1. hydrogenated amorphous silicon carbonitride (SiCN:H) with 21% H (modelled as Si46N32C26H28), reaction Si-H + HCl → Si-Cl + H2 of one molecule with one Si-H bond, at one 1.5 Å bond picked as typical, with the attacked Si bonded to H at 1.50, C at 1.78, C at 1.82 and C at 1.97 Å, and the leaving H to 1 Si, with the molecule beside it, before it reacts: r²SCAN+rVV10 (remark: the glass is a bond-switching model) leaving-group distance d(Si–H_lg) at the attacked Si 1.49 angstrom, Si–Cl distance (attacked atom to the molecule's Cl) 4.06 angstrom, distance between the attacking molecule's chlorine and the transferring hydrogen 1.31 angstrom, distance d between the departing hydrogen and the hydrogen being transferred 2.64 angstrom